{"formula": "DyYO2Se", "sg": "P-3m1, #164", "case": "temperature: 300", "xc": "Boltzmann equation in PET-OMat, on a structure that the potential relaxed and DFT didn't", "isotropic average of the lattice thermal conductivity κl at 300 K from MLP-based BTE calculations [W/(m K)]": 9.28, "lattice thermal conductivity (LTC) along the highest-LTC direction, MLFF-based BTE, 300 K [W/(m K)]": 11.30, "Boltzmann-transport lattice thermal conductivity κl along the poorest-conducting direction at 300 K from a machine-learned force field [W/(m K)]": 5.26, "lattice thermal conductivity anisotropy ratio κ_max/κ_min at 300 K (BTE, machine-learned potential)": 2.15, "directionally averaged lattice thermal conductivity κL of the isotopically pure crystal at 300 K from the phonon BTE with an ML potential [W/(m K)]": 9.54, "mean ratio of phonon linewidth to phonon frequency at 300 K from the Boltzmann equation with MLIP force constants [%]": 1.3}
{"formula": "Li4FeAs2", "sg": "Pma2, #28", "xc": "r²SCAN", "magnetic moment per atom [μB per atom]": 0.00}
{"formula": "Na2PdP2", "sg": "P4/mbm, #127", "xc": "r²SCAN+rVV10", "magnetic moment per atom [μB per atom]": 0.00}
{"formula": "Th2ZrN3Br3", "sg": "Pmmn", "xc": "r²SCAN+rVV10", "crystal density [g/cm^3]": 7.00, "formation energy with respect to competing phases [meV per atom]": 51, "energy of cohesion [eV per atom]": 6.25}